Simulation summary

| formula | system | theory | remark | result |
|---|---|---|---|---|
| the gas-phase reaction Ru(cyclo[CHCHCHCHN])(EtCp) + Si(OH)4 → Ru(OSi(OH)3)(EtCp) + cyclo[CHCHCHCHNH] | second reactant: a molecular model of a silanol, in a model with no Si-H; surface modeled: silica | ωB97M-V//ωB97X-D3(BJ) | not checked against measurements; the new group bends back onto the metal, which a surface may not allow | ΔH$_{rxn}$ at 298 K 130.2 kJ/mol; Gibbs free energy of reaction at 100 °C and 1 bar 127.8 kJ/mol; Gibbs free energy of reaction at 200 °C and 1 bar 127.9 kJ/mol; Gibbs free energy of reaction at 300 °C and 1 bar 128.2 kJ/mol; Gibbs free energy of reaction at 400 °C and 1 bar 128.7 kJ/mol |
| O interstitial near the amorphous SiO$_{2}$/amorphous InGaZnO$_{4}$ interface | 1.1 Å into the amorphous InGaZnO4 from interface 2, bonded to 3 In at charge +2, bonded to 1 Ga + 2 Zn at charge -2 | HSE06 hybrid DFT | one site in one model; the defect moves or rebonds away from this site; this method missed its lab check | thermodynamic charge-state transition energy (+1/0) measured from the valence band top of amorphous InGaZnO$_{4}$ 1.18 eV; CTL (+1/0) depth below the a-InGaZnO$_{4}$ CBM 1.44 eV; thermodynamic charge-state transition energy (+1/0) measured from the valence band top of amorphous SiO$_{2}$ 2.34 eV; CTL (+1/0) depth below the a-SiO$_{2}$ CBM 5.13 eV |
| tetragonal (P42/nmc) phase of HfO$_{2}$ doped with Lu on 18.8% of cation sites, with 4.69% of the O sites vacant for charge compensation | stress-free, one quasi-random Hf26Lu6O61 cell | HSE06 hybrid DFT | not checked against measurements; the tetragonal cell is distorted, and is tetragonal only on average; nearer to cubic than to tetragonal | minimum pseudocubic lattice parameter 5.112 Å; intermediate-length cell edge in the pseudocubic setting 5.115 Å; longest cell edge in the pseudocubic setting 5.116 Å |
| a-HfO$_{2}$ slab with 6.7 surface OH per nm² | inhibitor layer of butanoic acid (bound by nPrCOOH + OH* → C4H7O2* + H2O), 1.19 nm² cell | HSE06-D3(BJ)//r2SCAN+rVV10 | r2SCAN+rVV10 missed its lab check on layers' densities and losses; one patch of a glass that a learned potential made | ΔE$_{rxn}$ per added molecule, 5 → 5.9 nm⁻² 0.58 eV |